DFT results

1. hydroxylated α-cristobalite SiO2(101) (single silanols, 4.9 OH/nm²), reaction O-SiH2(NHtBu)* + N2O → O-SiH(NHtBu)(OH)* + N2 (oxidant's insertion; following O-H* + SiH2(NHtBu)2 → O-SiH2(NHtBu)* + tBuNH2; the grafted Si is bonded to one O of the surface), 1.63 nm² cell: rev-vdW-DF2//r2SCAN+rVV10 (remark: not checked against measurements) reactant adsorption energy (negative if bound) -0.24 eV, reaction energy from separated reactants to separated products -3.92 eV, energy of reaction with all products still adsorbed, relative to the isolated reactants -4.05 eV, desorption energy of the gas-phase product 0.14 eV